Computed values

We ran r²SCAN on tetragonal calcium cobalt nitride CaCoN (P4/mmm) and found that its average Bader volume of Ca is 12.8 Å³, its average Bader volume of Co is 18.4 Å³ and its average Bader volume of N is 13.9 Å³.
We ran r²SCAN on trigonal Mg-In-Sn compound MgIn<sub>6</sub>Sn<sub>2</sub> (P-3m1) and found that its principal component of the electric field gradient at the magnesium site is -0.21 ×10²¹ V/m², its electric field gradient asymmetry η at the magnesium nucleus is 0.00, its absolute value of the nuclear quadrupole coupling constant of magnesium is 0.991 MHz, its highest zero-field quadrupole resonance frequency of the Mg nuclei is 0.297 MHz, its principal component of the electric field gradient at the tin site is -8.72 ×10²¹ V/m² and its electric field gradient asymmetry η at the tin nucleus is 0.00.
When orthorhombic Hf-Ir-Zn compound Hf<sub>5</sub>Ir<sub>6</sub>Zn (Immm) is calculated with r²SCAN, the absorption cross section per particle volume (C<sub>abs</sub>/V) for a small sphere immersed in water, 400 to 700 nm is 13 μm²/μm³ and the absorption cross section per particle volume (C<sub>abs</sub>/V) for a small sphere immersed in water, 700 to 1350 nm is 4.4 μm²/μm³.
We ran r²SCAN+U on monoclinic gold chromium oxide AuCrO<sub>4</sub> (P2<sub>1</sub>/m) and found that its average electron effective mass is 0.62 m_e.